DFT results

1. Y2OSe2 (space group Pnma, no. 62): PBEsol formation energy -2.6 eV per atom
2. Al2GaInSb4 (space group P-4m2, no. 115): PBE+D3(BJ) calculated band-gap energy 0.3 eV
3. GaIn3Te2Se2 (space group P3m1, no. 156): PET-OMAD-S+D3(BJ) (machine-learned potential) elastic stiffness constant C44 10.27 GPa, isotropic Poisson ratio (VRH) 0.304
4. ZrHfCl8 (space group P2, no. 3), -1% biaxial strain in the (100) plane: PBE+D3(BJ) unit-cell parameter a 6.200 angstrom, cell length b 7.298 angstrom, unit cell dimension c 6.243 angstrom, calculated density 3.419 g cm⁻³, average nearest-neighbor distance 2.388 angstrom, shortest Cl–neighbor distance in the first coordination shell 2.319 angstrom
5. MoSiC2 (space group P-4m2): SevenNet-0 (machine-learned potential) atomic volume 12 Å³ per atom
6. cubic ZrO2: PW91 (remark: doubtful: it includes the strain energy of another functional's geometry) formation energy -3.4 eV per atom; vs experiment: ZrO2 (baddeleyite, P21/c): formation enthalpy -1097.5 kJ/mol (298 K)
7. LiIn3 (space group Pm-3m), on the lattice of YIn3: PBEsol average nearest-neighbor distance 3.229 angstrom, mean distance d_avg of the 12 nearest atoms from the Li site 3.229 angstrom
8. PbGaCu6 (space group Pmm2, no. 25): PBEsol+D3(BJ) electronic DOS in a window of about ±0.2 eV centered on the Fermi energy 0.292 states/eV per atom
9. Zn2SSe (space group P3m1), +1.5% biaxial strain in the (0001) plane: PBEsol strain perpendicular to the (0001) plane -0.940 %
10. GeSiO4 (space group Cmmm, no. 65), +0.8% biaxial strain in the (001) plane: GW (G0W0@LDA) calculated lowest direct band-gap energy E_dir 5.347 eV
11. Ta2As3P (space group Cm, no. 8), -2% uniaxial strain along [001]: PET-OMat-S (machine-learned potential) lowest optical phonon frequency at Γ (imaginary shown as negative) 106.0 cm-1
12. Nb2LiNaO6 (space group R3, no. 146), +1.5% shear strain between [0001] and [1-100]: MACE-MPA-0 (machine-learned potential) E_strain 0.254 meV per atom, stress in shear 0.454 GPa
13. NbTaS2F4 (space group P4/mmm, no. 123): PBE electronic DOS in a window of about ±0.2 eV centered on the Fermi energy 0.438 states/eV per atom
14. NiTi2 (space group Fm-3m): SevenNet-l3i5 (machine-learned potential) (remark: without LO-TO splitting) highest-frequency Γ mode without LO–TO splitting 207 cm-1
15. NaCsF2 (space group R-3m, no. 166): LDA atomic volume 17 Å³ per atom
16. MoSnS4 (space group P-6m2, no. 187), +1.5% biaxial strain in the (0001) plane: PET-MAD-S 1.6+D3(BJ) (machine-learned potential) atomic volume 21 Å³ per atom
17. ScRhLi2O4 (space group P-3m1, no. 164): PBEsol formation energy -2.0 eV per atom
18. WTiN2 (space group P-6m2, no. 187), +2% biaxial strain in the (0001) plane: PBE mean carrier speed at the Fermi energy 2.619 10⁵ m/s, E_strain 16.59 meV per atom, average in-plane normal stress (+ tensile, − compressive) 12.95 GPa
19. Al6Te7 (space group P21/m, no. 11), on the lattice of Al6Se7: HSE06 calculated band-gap energy 0.0 eV
20. In2NAs (space group P-4m2): MACE-MPA-0 (machine-learned potential) (remark: without LO-TO splitting) highest-frequency Γ mode without LO–TO splitting 384 cm-1
21. CuIr (space group P-6m2, no. 187): PET-OMat-S (machine-learned potential) atomic volume 13 Å³ per atom
22. TiHfBa2O6 (space group Fm-3m, no. 225): PET-MAD-S 1.6 (machine-learned potential) (remark: doubtful: the cells may differ in a second way, such as a distortion that only some of them made, so their differences needn't come from the stated change) ΔE relative to the Pmm2 configuration -3.304 meV per atom
23. MgSO4 (space group Cmcm, no. 63): LAK harmonic mean of the directional hole effective masses 2.117 m_0
24. MoTaN2 (space group P-6m2, no. 187): PET-OMAD-S (machine-learned potential) atomic volume 10 Å³ per atom